rock-salt EuS (Fm-3m), -0.8% strain applied along the [111] axis; DFT (PBE); magnetic moment: 3.48 μ_B/atom; vs observed: unstrained EuS (fcc, Fm-3m): saturation moment per atom 3.5 μB